DFT results

Q: What does DFT-r2SCAN give for Hg2AgAlS4 (I-42m)?
A: The compression modulus is 64 GPa.

Task: estimate the DFT-HSE06 result for Sc2SnP (R-3m).
Answer: compression modulus 82 GPa

Task: estimate the rVV10 result for MgPbS2 (P6_3mc).
Answer: compression modulus 42 GPa

Task: estimate the PET-OMat-S (machine-learned potential) result for MoNiGa (Imma).
Answer: compression modulus 200 GPa

Q: What does DFT-HSE06 give for ReRh2 (Immm)?
A: The compression modulus is 349 GPa.

Task: estimate the DFT-PBEsol result for HfTiMoPt (P4mm).
Answer: compression modulus 193 GPa

Q: What does DFT-PBEsol give for TaTi3C2 (Pm)?
A: The compression modulus is 173 GPa.

Q: What does DFT-PBEsol give for ordered Ba0.2Ca0.8O (C2/m)?
A: The compression modulus is 99 GPa.

Task: estimate the PET-OMAD-S (machine-learned potential) result for Ti3SnC (Pm-3m).
Answer: compression modulus 149 GPa

Q: What does DFT (LDA) give for Hf3TaN (Pm-3m)?
A: The compression modulus is 192 GPa.

Task: estimate the DFT-HSE06 result for Ba2CaSbBr2Cl (P4/mmm).
Answer: compression modulus 26 GPa

Q: What does DFT-HSE06 give for BaIrRhO6 (P312)?
A: The compression modulus is 97 GPa.

Q: What does PET-MAD-S 1.6 (machine-learned potential) give for InGa5As6 (R3)?
A: The compression modulus is 61 GPa.

Q: What does DFT-PBEsol give for SrPd5 (P6/mmm)?
A: The compression modulus is 130 GPa.

Task: estimate the rev-vdW-DF2 result for LuGeTe3 (P-31m).
Answer: compression modulus 25 GPa

Task: estimate the DFT-r2SCAN result for BaAl2Zn2 (I4/mmm).
Answer: compression modulus 53 GPa

Task: estimate the DFT-PBEsol result for Zr3MoRu2Si3 (Amm2).
Answer: compression modulus 201 GPa

Task: estimate the r²SCAN+rVV10 result for Sn2TiSe6 (C2/m).
Answer: compression modulus 32 GPa

Task: estimate the DFT-HSE06 result for NbW3 (P4_2/mmc).
Answer: compression modulus 289 GPa

Q: What does DFT-PBEsol give for Ca2Pt3Zn (R-3m)?
A: The compression modulus is 127 GPa.

Q: What does MACE-MPA-0 (machine-learned potential) give for Cr2MoSi (Ama2)?
A: The compression modulus is 241 GPa.

Task: estimate the PET-OMAD-S+D3(BJ) (machine-learned potential) result for Mg2CdZnO4 (Amm2).
Answer: compression modulus 123 GPa

Task: estimate the rVV10 result for ordered WSe0.25S0.75Te (Cm).
Answer: compression modulus 44 GPa

Q: What does BEEF-vdW give for MnAlSn (I4mm)?
A: The compression modulus is 121 GPa.

Task: estimate the PET-OMat-S (machine-learned potential) result for Na3Sr2CaAsSb2 (Amm2).
Answer: compression modulus 31 GPa

Q: What does rVV10 give for ZnC2N2S2 (C2/m)?
A: The compression modulus is 24 GPa.

Task: estimate the rVV10 result for Sr2TeI2 (R-3m).
Answer: compression modulus 19 GPa

Q: What does DFT-PBEsol give for Ba2LaS3 (P-3m1)?
A: The compression modulus is 59 GPa.

Task: estimate the DFT-PBEsol result for Ba4Mg2PtAuSn4 (Imm2).
Answer: compression modulus 36 GPa

Task: estimate the SevenNet-l3i5 (machine-learned potential) result for Yb2BiTe (R-3m).
Answer: compression modulus 32 GPa

Q: What does DFT-PBEsol give for Y2TiInN (P4/mmm)?
A: The compression modulus is 105 GPa.

Q: What does MACE-MPA-0 (machine-learned potential) give for In2Al5Sb4As3 (R3m)?
A: The compression modulus is 53 GPa.